Computed values

Q: What does PBEsol give for the (11-20) surface of alpha-LiAlO2 (space group R-3m) (5.6 Å film)?
A: The mean distance to the nearest neighbour is 1.847 Å, the distance between the film's outermost nuclei is 4.257 Å and the shortest distance between two atoms is 1.768 Å.

Task: estimate the PBE result for the (1 0 0) Al$_{2}$ZnNi surface (space group P2$_{1}$/m, #11) (6.2 Å thick film).
Answer: mean distance to the nearest neighbour 2.512 Å, distance between the film's outermost nuclei 4.965 Å and shortest distance between two atoms 2.446 Å

Q: What does PBEsol give for the (10-10) wurtzite ZnSe surface (space group P6$_{3}$mc, #186) (13.8 Å thick film)?
A: The mean distance to the nearest neighbour is 2.404 Å, the distance between the film's outermost nuclei is 11.90 Å and the shortest distance between two atoms is 2.325 Å.

Q: What does PBEsol give for the (1 0 0) AlIn$_{2}$As$_{3}$ surface (space group Imm2, #44) (6.3 Å thick film)?
A: The mean distance to the nearest neighbour is 2.518 Å, the distance between the film's outermost nuclei is 4.777 Å and the shortest distance between two atoms is 2.433 Å.

Q: What does PBEsol give for the (1 1 1) Ag surface (9.4 Å thick film)?
A: The mean distance to the nearest neighbour is 2.848 Å, the distance between the film's outermost nuclei is 6.961 Å and the shortest distance between two atoms is 2.843 Å.

Task: estimate the r2SCAN result for the (1 0 0) Mo$_{2}$W$_{5}$ surface (space group Fmmm, #69) (4.7 Å thick film).
Answer: mean distance to the nearest neighbour 2.545 Å, distance between the film's outermost nuclei 3.120 Å and shortest distance between two atoms 2.466 Å

Q: What does PBE give for the (0 1 0) ordered Cd$_{0.75}$Zn$_{0.25}$O surface (space group C2/m, #12) (4.9 Å thick film)?
A: The mean distance to the nearest neighbour is 2.037 Å, the distance between the film's outermost nuclei is 4.162 Å and the shortest distance between two atoms is 1.846 Å.

Task: estimate the PBE result for the (100) surface of PdNiGe (space group P4/nmm) (5.5 Å film).
Answer: mean distance to the nearest neighbour 2.411 Å, distance between the film's outermost nuclei 3.738 Å and shortest distance between two atoms 2.354 Å

Q: What does PBEsol give for the (0 0 1) AlNO$_{4}$ surface (space group P2$_{1}$, #4) (7.9 Å thick film)?
A: The mean distance to the nearest neighbour is 1.392 Å, the distance between the film's outermost nuclei is 11.51 Å and the shortest distance between two atoms is 1.190 Å.

Task: estimate the PBEsol result for the (0 0 1) rutile MnF$_{2}$ surface (space group P4$_{2}$/mnm, #136) (5.0 Å thick film) (remark: not the ground state).
Answer: mean distance to the nearest neighbour 1.954 Å, distance between the film's outermost nuclei 3.139 Å and shortest distance between two atoms 1.910 Å

Task: estimate the PBEsol result for the (0 1 0) α-CV$_{2}$ surface (8.5 Å thick film).
Answer: mean distance to the nearest neighbour 1.958 Å, distance between the film's outermost nuclei 6.966 Å and shortest distance between two atoms 1.917 Å

Task: estimate the PBE result for the (0 0 1) pyrite-type Bi$_{2}$Pt surface (space group Pa-3, #205) (6.8 Å thick film).
Answer: mean distance to the nearest neighbour 2.729 Å, distance between the film's outermost nuclei 4.864 Å and shortest distance between two atoms 2.725 Å

Task: estimate the PBEsol result for the (1 1 0) MoWN surface (space group I4$_{1}$md, #109) (4.5 Å thick film).
Answer: mean distance to the nearest neighbour 1.971 Å, distance between the film's outermost nuclei 3.213 Å and shortest distance between two atoms 1.927 Å

Q: What does PBEsol give for the (100) surface of Ru3Ir (space group Imm2) (5.4 Å film)?
A: The mean distance to the nearest neighbour is 2.534 Å, the distance between the film's outermost nuclei is 3.843 Å and the shortest distance between two atoms is 2.514 Å.

Q: What does PBE give for the (0 0 1) NiCoSi$_{2}$ surface (space group P2$_{1}$, #4) (13.4 Å thick film)?
A: The mean distance to the nearest neighbour is 2.320 Å, the distance between the film's outermost nuclei is 11.95 Å and the shortest distance between two atoms is 2.286 Å.

Q: What does PBEsol give for the (001) surface of Ti2CrN3 (space group Immm) (4.4 Å film)?
A: The mean distance to the nearest neighbour is 2.026 Å, the distance between the film's outermost nuclei is 2.902 Å and the shortest distance between two atoms is 1.982 Å.